According to RPBE+D3, simple cubic Sb has a bulk modulus B of 61 GPa. Experiment gives Sb (R-3m) a bulk modulus of 39.8 GPa.
According to PET-OMat-S (machine-learned potential), hexagonal GaInGe in No. 194 (remark: doubtful: it relaxed to a cell whose proportions differ from the given one's by over 8%) has a bulk modulus B of 37 GPa.
According to PBE, cubic Ir3Nb in No. 221 has a bulk modulus B of 317 GPa.
According to PET-OMat-S (machine-learned potential), trigonal Al2Co6Mn3Sb in No. 164 has a bulk modulus B of 190 GPa.